Calculated properties

Compound	System	Method	Remark	Final-state (screening) part of the O 1s shift (relative to the mean line inside the amorphous InGaZnO4 without the defect) [eV]
amorphous Al2O3/amorphous InGaZnO4 heterostructure	O atom (bonded to 1 Al at 1.79 Å, 1 Ga at 1.80 Å and 1 In at 2.23 Å; 2.4 Å from the defect's centre; 0.4 Å into the amorphous InGaZnO4 from the interface) at an O vacancy (charge +2; 0.2 Å into the amorphous InGaZnO4 from the interface) in a stack	PBEsol ΔSCF on HSE06 geometries	atoms' shifts narrowly missed their lab check; one small model of the interface; includes a wider rearrangement of the stack	0.68